Computed values

DFT (r2SCAN) gives O vacancy in the vicinity of the a-In3GaZn2O8/a-Al2O3 interface (6.6 Å into the amorphous In3GaZn2O8 from interface 2, total charge 0, reaction: the O vacancy + H2 → 2 H on its cations) (remark: one path at one site in one model; the H2 is bound to the site; an end point may not be fully relaxed; more than one step, with one saddle converged; not checked against measurements) a reverse barrier of 1.05 eV.
RPBE predicts that silicon dangling bond with two Si neighbors and one O neighbor, near the interface of a HfO2/SiO2 bilayer on Si(001) (0.5 Å into the Si from interface 4, the lower (001) face of Si against SiO2, total charge 0, reaction: among the atoms of Si-H + HF, a step that breaks Si-H, O-H and Hf-F and forms Si-F, Hf-H and H-H) (remark: one path at one site in one model; a more direct path may be much lower; not checked against measurements) has a reverse barrier of 2.41 eV.
DFT (r2SCAN) predicts that a Si dangling bond (backed by two O and one Ge) near the interface of SiO2 on Ge(001) (1.1 Å into the amorphous SiO2 from interface 2, total charge 0, reaction: Si• + H2O → Si-OH + H) (remark: one path at one site in one model; the released atom ends up bonded, not free; more than one step, with one saddle converged; not checked against measurements) has a reverse barrier of 0.89 eV.
HSE06-D3(BJ)//r²SCAN+rVV10 with a ωB97M-V cluster correction gives the etch step (*O)3Ti(OH) + HF(g) + H2O(g) → (*O)3TiF + H2O(g) + H2O(g) (HF replacing OH, with H2O as the proton's relay; Ti in place of the reacting Si atom) on α-cristobalite SiO2(101) with 4.9 single silanols per nm² (1.63 nm² cell) (remark: r2SCAN+rVV10 missed its lab check on barriers; a barrierless path may exist; a higher saddle may lie on the way; the saddle covers only a later part of the step; the saddle covers only part of the step) a reverse barrier (from the adsorbed products) of 0.17 eV.
rev-vdW-DF2//r²SCAN+rVV10 predicts that the etch step (*Si)3SiH + I(g) → (*Si)3Si• + HI(g) (I• taking H) on Si(111):H (1 H per top Si) (1.15 nm² cell) (remark: r2SCAN+rVV10 missed its lab check on barriers; semilocal DFT tends to lower or remove radicals' barriers; the product is barely a minimum; the saddle may be that of another motion) has a reverse barrier (from the adsorbed products) of 0.03 eV.
rev-vdW-DF2//r²SCAN+rVV10 gives the etch step *NH + HCl(g) → Cl (on 1 Ga) + *NH-H (HCl splitting its H-Cl bond) on GaN(10-10) with each topmost Ga capped by one NH2 and each topmost N by one H (0.99 nm² cell) (remark: not checked against measurements; a barrierless path may exist; a higher saddle may lie on the way; the saddle covers only a later part of the step; the saddle covers only part of the step) a reverse barrier of 0.20 eV.
hybrid DFT (HSE06) gives a Si dangling bond (back-bonded to two Ge and one O) near the HfO2/SiO2/Si0.75Ge0.25(001) interface with Si0.75Ge0.25 strained to Si (0.4 Å into the Si0.75Ge0.25 from interface 4, the lower (001) face of Si0.75Ge0.25 against SiO2, total charge 0, reaction: Si-H + HF → Si-F + H2) (remark: one path at one site in one model; an end point may not be fully relaxed; the products have a lower arrangement; not checked against measurements) a reverse barrier of 2.59 eV.
rev-vdW-DF2//r²SCAN+rVV10 gives the etch step *Al + *OH + HCl(g) + H2O(g) → *Al-Cl + H2O(g) + H2O(g) (HCl turning OH into H2O, with H2O as the proton's relay) on hydroxylated α-Al2O3(0001) surface (15.3 bridging OH/nm²) (1.37 nm² cell) (remark: not checked against measurements; a barrierless path may exist; a higher saddle may lie on the way; a lower path may exist; the saddle covers only a later part of the step; the saddle covers only part of the step; the saddle may be that of another motion) a reverse barrier (from the adsorbed products) of 0.32 eV.
HISS predicts that an unsaturated bond on a Ga atom bonded to three N atoms, close to the interface of SiO2 on the polar faces of Al0.25Ga0.75N (0.6 Å into the Al0.25Ga0.75N from interface 1, the metal face, (0001), of Al0.25Ga0.75N against SiO2, total charge 0, reaction: Ga• + HF → Ga-F + H) (remark: one path at one site in one model; the released atom ends up bonded, not free; an end point may not be fully relaxed; more than one step, with one saddle converged; the path dips below its end; no saddle lies above both ends; not checked against measurements) has a reverse barrier of 1.17 eV.
RPBE gives a Si dangling bond (backed by three C) near the interface of SiO2 on the polar faces of 4H-SiC (0.8 Å into the 4H-SiC from interface 1, the Si face, (0001), of 4H-SiC against SiO2, total charge 0, reaction: Si-H → bare Si + H in a nearby bond) (remark: one path at one site in one model; the bonds that change differ from those named; a lower spin state wasn't relaxed; the same calculation in HSE06 missed its lab check) a reverse barrier of 1.93 eV.
rev-vdW-DF2//r²SCAN+rVV10 predicts that the reaction Ga(CH3)3(g) → Ga(CH3)2* + CH3* (dissociative adsorption) at two atoms of one trimer (bare As and bare As) on bare (111)B face of GaAs reconstructed with 2×2 periodicity (1.66 nm² cell) (remark: r2SCAN+rVV10 missed its lab check on barriers; other bonds change too) has a reverse barrier of 0.64 eV.
HISS predicts that a regular Al-O bond near the interface of Al2O3 on As-terminated In0.5Ga0.5As(001) (1.0 Å into the amorphous Al2O3 from interface 1, the upper As-terminated (001) face of In0.5Ga0.5As against Al2O3, total charge 0, reaction: Al-O + H2O → Al-OH + H-O) (remark: one path at one site in one model; the bonds that change differ from those named; not checked against measurements) has a reverse barrier of 2.90 eV.
DFT (r2SCAN) gives an O vacancy near the interface of orthorhombic Hf0.5Zr0.5O2(100) on amorphous SiO2 (5.0 Å into the amorphous SiO2 from interface 1, total charge 0, reaction: Si-Si + a free H atom → Si• + H-Si, or a bridge of H) (remark: one path at one site in one model; may include a change elsewhere in the stack; not checked against measurements) a reverse barrier of 1.54 eV.
r²SCAN+rVV10 gives the etch step *Al + *OH + HCl(g) → *Al-Cl + H2O(g) (HCl turning OH into H2O) on AlN(10-10) with each topmost Al capped by one OH and each topmost N by one H (0.93 nm² cell) (remark: not checked against measurements; a higher saddle may lie on the way; the saddle covers only a later part of the step; the saddle covers only part of the step; the surface is metastable, as it has a lower form) a reverse barrier (from the adsorbed products) of 0.61 eV.
r²SCAN+rVV10 gives the etch step (*N)SiF3 + *Si-F → *N-*Si + SiF4(g), where the two that stay were already bonded before the step (SiF4 leaving, with a neighbour's F; once the site has reacted with 2 HF) on F/NH-terminated β-Si3N4(0001) (6.0 F/nm², 6.0 NH/nm²) (1.50 nm² cell) (remark: this method missed its lab check on barriers; a higher saddle may lie on the way; the product is barely a minimum; the saddle covers only part of the step) a reverse barrier (from the adsorbed products) of 0.02 eV.
DFT (r2SCAN) predicts that a regular O atom near the interface of amorphous HfO2 on amorphous InGaZnO4 (1.8 Å into the amorphous HfO2 from interface 2, total charge +1, reaction: O-H → H on another O, sought towards the channel's middle) (remark: one path at one site in one model; the products have a lower arrangement; not checked against measurements) has a reverse barrier of 0.12 eV and a reaction energy (final less initial state) of 0.74 eV.
rev-vdW-DF2//r²SCAN+rVV10 gives the reaction O-H* + Sn(NMe2)4 → O-Sn(NMe2)3* + HNMe2 (first ligand exchange) on hydroxylated rutile SnO2(110) with 4.7 on-top OH and 4.7 bridging OH per square nanometre (1.29 nm² cell) (remark: r2SCAN+rVV10 missed its lab check on barriers; a barrierless path may exist; other bonds change too; sensitive to the slab's thickness) a reverse barrier (from the adsorbed products) of 0.74 eV and an overall barrier (largest rise from any state to a later one, desorption included) of 0.70 eV.
HISS predicts that a vacant O site near the interface of amorphous Al2O3 on bixbyite-phase In2O3(001) (7.3 Å into the bixbyite In2O3 from interface 1, total charge 0, reaction: the O vacancy + H2 → 2 H on its cations) (remark: one path at one site in one model; an end point may not be fully relaxed; may include a change elsewhere in the stack; not checked against measurements) has a reverse barrier of 1.70 eV.